DFT results

Formula  Theory  Remark  ΔE<sub>ads</sub> at the bottom of the step, from the free atom (negative for exothermic adsorption) [eV]
a single Ru adatom at a B step (with a triangular microfacet) of Ir(111)  r2SCAN+rVV10  this method missed its lab check on metal adatoms; the program warned about an electronic state; functionals disagree on its spin  -6.040